## lithium indium sulfide [Pna2<sub>1</sub>]
DFT (r2SCAN) results
remark: signs depend on the cell's orientation
piezo coefficient d15: -11.7 pC/N
piezo coefficient d24: -8.2 pC/N
piezo coefficient d31: -2.9 pC/N
piezo coefficient d32: -5.3 pC/N
piezo coefficient d33: 7.8 pC/N